{"formula": "VNiSb", "sg": "#62", "case": "on the lattice of VNiAs", "xc": "r2SCAN", "density of states within about 0.4 eV of the Fermi energy [states/eV per atom]": 0.581}
{"formula": "Ga4AlBAs6", "sg": "P3m1", "case": "-1% biaxial strain in the (11-20) plane", "xc": "SevenNet-0 (machine-learned potential)", "energy relative to the unstrained structure [meV/atom]": 1.567, "average in-plane stress (tensile positive) [GPa]": -1.170}
{"formula": "Ga2Al3P5", "sg": "R3m", "case": "+3.6% uniaxial strain along [11-20]", "xc": "r2SCAN", "lattice constant a [angstrom]": 3.867, "c-axis length [angstrom]": 47.03, "crystal density [g/cm3]": 3.002, "mean nearest-neighbor separation [angstrom]": 2.366, "minimum distance from P to its nearest neighbors [angstrom]": 2.365, "longest P–X distance (X = first-shell neighbor) [angstrom]": 2.398}
{"formula": "In3AlP3As", "sg": "#156", "case": "-1.5% biaxial strain in the (0001) plane", "xc": "HSE06", "average volume per atom [A^3/atom]": 24.4}